formula; symmetry; theory; remark; effective mass of electrons [mₑ]
Na7LiO4; P-43m; mBJ; -; 0.56
tetragonal Ag2GeMoN4; I-4; DFT (PBEsol); doubtful: the gap is so narrow that the bands may be inverted; 0.67
orthorhombic Ca3SeTe2; Immm; r2SCAN+rVV10+SOC; doubtful; 0.37
NaBa2CsCl6; R3; DFT (PBEsol); -; 0.45